GeBi2Sb2Te7 in P-3m1 was studied in LDA (remark: doubtful: it includes the strain energy of another functional's geometry), where its ΔE_f equals -0.1 eV/atom.

Ba2LaFe3O9 in P-3m1 was studied in PBE, where its mean density of states in a window of roughly ±0.4 eV centred on E_F equals 0.293 states/eV per atom, its spin polarization ratio near the Fermi energy equals -39.95 % and its maximum spin magnetic moment on a single atom equals 2.895 μB.

Within optB88-vdW, FeC2N2S2 in P-1 (remark: doubtful: it includes the strain energy of another functional's geometry) is found to have a ΔE_f of 0.0 eV/atom.

MgCdZnO3 in P3m1 was studied in PBEsol, where its electron effective mass equals 0.14 m_0.

ordered Sc0.875Al0.125N in C2/m was studied in PBEsol, where its lattice parameter a equals 13.68 Å, its lattice constant b equals 3.131 Å, its c lattice constant equals 10.38 Å, its ρ equals 4.335 g/cm3, its average nearest-neighbor distance ⟨d_NN⟩ equals 2.191 Å and its conventional-cell β equals 128.5 °.

Measurements on SrSnO3 (Pnma) find a band gap of 4.0 eV (approximate value). cubic SrSnO3 in Pm-3m was studied in GW (G0W0 from PBEsol), where its calculated band gap equals 2.4 eV.

Within PBEsol, Sr4RhSbO8 in C2/m (+0.75% axial strain in the [010] direction) (remark: doubtful) is found to have a mean density of states in a window of roughly ±0.4 eV centred on E_F of 0.130 states/eV per atom.

Within PBEsol, ordered Ga1.5Al0.5NAs in Cmm2 (-0.5% isotropic strain within the (001) plane) is found to have an atomic volume of 16 Å³/atom.

Experiment gives SrTiO3 (cubic perovskite, Pm-3m) a smallest direct gap of 3.75 eV (Γ-Γ). strontium titanium oxide in Amm2 was studied in HSEsol, where its calculated direct band gap equals 3.955 eV.

Within HSE06@PBE, potassium lithium molybdate in Cm is found to have a calculated band gap of 5.8 eV.

L21 MnRh2Ge was studied in PBE, where its mean density of states in a window of roughly ±0.2 eV centred on E_F equals 0.506 states/eV per atom, its average v_F equals 3.883 10⁵ m/s, its spin polarization ratio near the Fermi energy equals 10.58 % and its maximum spin magnetic moment on a single atom equals 3.644 μB.

thallium indium sulfide in I4/mcm (at the lattice parameters of TlInSe2) was studied in PBEsol, where its lowest optical-branch frequency at the BZ center (negative for an imaginary mode) equals -25.71 1/cm.